Simulation summary

* Si-O bond breaking by H2O in the water-solvated SiF3-OSiH3 cluster model of SiO2, pure water, 4 explicit water molecules added, associative alternative to the lowest pathway identified: r2SCAN-D4/SMD//B3LYP-D4 (remark: this method missed its lab check) effective activation Gibbs energy at 25 °C (maximum rise above the lowest preceding minimum, reactants included) 30.3 kJ mol⁻¹
* reaction of RuF5 with HCl to form RuClF4 and HF in the gas phase: transition-state theory with Eckart tunneling on PW6B95-D3(BJ)//ωB97X-D3(BJ) (remark: the same calculation in ωB97M-V missed its lab check on rates; in ωB97M-V at 300 °C it's limited by collisions, so only an upper bound; overstated, as the saddle lies below the reactants) log₁₀ of the second-order rate constant (cm³ molecule⁻¹ s⁻¹) in the infinite-pressure limit at 100 °C -9.4, log₁₀ of the second-order rate constant (cm³ molecule⁻¹ s⁻¹) in the infinite-pressure limit at 200 °C -9.4, log₁₀ of the second-order rate constant (cm³ molecule⁻¹ s⁻¹) in the infinite-pressure limit at 300 °C -9.5, log₁₀ of the second-order rate constant (cm³ molecule⁻¹ s⁻¹) in the infinite-pressure limit at 400 °C -9.7
* C diffusion along the coincidence interface of W(001) with TiN(001), periodic interface cell with 8:9 surface cells, 45° between the lattices, TiN strain -0.2% × -0.2%: r²SCAN (remark: this method missed its lab check; an idealized interface) Arrhenius activation energy for diffusion along [010], including any point-defect formation term 1.95 eV, Arrhenius activation energy for diffusion along [-100], including any point-defect formation term 1.95 eV, change in diffusion activation energy from bulk to boundary (direction of lowest activation energy) 0.35 eV, Qgb − Qv + E_seg (minimum over directions, E_seg < 0 for segregation) -2.35 eV
* glassy Ga2O3, O atom (bonded to 3 Ga; 2.48 Å from the defect) at interstitial H (charge +1; as a hydroxyl; nearest metals Ga at 2.3 Å, Ga at 2.6 Å, Ga at 2.7 Å, Ga at 2.7 Å and Ga at 2.9 Å): HSE06 on r2SCAN geometries (remark: such values missed their lab check; a learned potential made the glass) ¹⁷O QCC (C_Q) 4.76 MHz
* gaseous Co(acac)(C2H4), name: (acetylacetonato)(ethylene)cobalt: ωB97X-D3(BJ) shortest Co–O bond length (central atom to ligand) 1.937 Å, longest Co(center)–O(ligand) distance 1.993 Å, centre-to-ligand Co–C distance 2.000 Å, smallest C2H4-Co-O angle 116 degrees, largest C2H4-Co-O angle 148 degrees, angle O-Co-O 95 degrees
* hydroxylated α-Al2O3 (0001) facet with bridge-bonded OH at a surface concentration of 15.3/nm², O atom (in C4H10AlO3; bonded to O and C; accepting an H bond from O) of the adsorbed product of the step O-AlEt2* + O3 → O-AlEt(CH2CH2-OOOH)* (earlier: AlEt3 monomer binds at O-H and loses Et as C2H6), coverage = 0.73/nm2: HSE06 ΔSCF on r2SCAN+rVV10 geometries (remark: not checked against measurements; the product may have lower forms; less sure, as electrons probably drifted into a level that the hole pulls down) O 1s binding energy shift relative to O bonded to O in gas-phase O3 -3.66 eV
* N at the Σ5 (001) twist GB in fcc Rh, solute coverage of one atom per 0.72 nm²: RPBE (remark: the same calculation in r2SCAN missed its lab check) minimum segregation energy over all sites, relative to an interstitial site in bulk Rh (negative if bound) -0.93 eV
* baddeleyite-type hafnium(IV) oxide, V_O–V_Hf, O site, CN = 3 (Hf), d_avg = 2.08 Å, M = 0 μB (q = -2), 1 μB (q = -3), metastable at q = -3: r²SCAN (remark: such values missed their lab check) E_rel (q = -2, from the q = -3 geometry) 1.38 eV, HR factor, q = -2, starting at the q = -3 geometry 47, effective vibrational quantum ħΩ at charge -2 along the generalized coordinate Q between charge states -2 and -3 25 meV, effective vibrational quantum ħΩ at charge -3 along the generalized coordinate Q between charge states -2 and -3 25 meV
* the reaction NH3* → NH2* + H* on Mo(110) precovered with 2.3 (EtCp) per nm², 1.75 nm² cell: rev-vdW-DF2 (remark: this method missed its lab check on clean surfaces' barriers; any barrier to entering the layer is left out) transition-state level on the energy profile, with the gas-phase reactant as zero 0.03 eV
* diffusion of O along the Rh(111)–α-Al2O3(0001) coincidence boundary, Al2O3 being Al-terminated, periodic interface cell with 3:1 surface cells, 30° between the lattices, Al2O3 strain -2.2% × -2.2%: r²SCAN (remark: this method missed its lab check; an idealized interface; some host atoms leave their sites in the lowest form; the cell's two interfaces act on each other across the thin layer) activation energy for migration of interstitial O along [-101] 1.19 eV, activation energy for migration of interstitial O along [1-21] 1.19 eV
* F/AlN(0001) at θ = 0.75 F per surface Al, C atom (in C3H9Si; bonded to 3 H and Si; one of 3 alike) of reacted SiMe3Cl (split into C3H9Si (on F) and Cl (on Al)), coverage = 1.00/nm2: PBEsol ΔSCF on r2SCAN+rVV10 geometries (remark: its lab check passed, but had no case like this; the slab has an unscreened polarization field; the slab's own field lowers the top's lines by roughly 0.55 eV against the substrate's; other products may be lower) C 1s binding energy (referenced to the vacuum level of the adsorbate-free surface, calibrated to one measured line) 289.42 eV
* gallium mononitride, F_i–Sc_Ga, total spin moment of 0 μB in the +1 charge state and 1 μB in the 0 charge state: HISS (remark: the same atoms are lower as another defect; one charge is never the lowest (negative U); this method missed its lab check) (+/0) level relative to the valence band maximum 0.96 eV, donor ionization energy (+/0) 3.10 eV